Computed values

Ag$_2$Br$_6$CsY (#146)
functional: r2SCAN+rVV10
electron effective mass m*: 0.35 m_e

C$_{20}$H$_{16}$N$_2$O (#2)
functional: r2SCAN+rVV10
electron effective mass m*: 16.00 m_e

Br$_2$ClY$_2$ (#12)
functional: r2SCAN+rVV10
electron effective mass m*: 1.80 m_e

C10H7N3S2 (P21/m)
functional: r2SCAN+rVV10
electron effective mass m*: 3.20 m_e

BiMn$_2$O$_6$ (#162)
functional: r2SCAN+U
electron effective mass m*: 2.30 m_e

PdAlCr4S8 (I-4m2)
functional: r2SCAN meta-GGA
electron effective mass m*: 7.50 m_e

CuF$_5$Zn (#15)
functional: r2SCAN meta-GGA
electron effective mass m*: 3.70 m_e

Mn$_5$RbS$_8$ (#1)
functional: r2SCAN meta-GGA
electron effective mass m*: 1.20 m_e